First-principles data

Q: What does rVV10 give for substitutional Ta on the W site in W2MoReS8 in Imm2, no. 44 (1 in 4) (remark: doubtful: the average over energy may be far from the value at the Fermi level itself, and can even change the other way)?
A: The mean density of states in a window of roughly ±0.4 eV centred on EF is 0.341 states/eV per atom.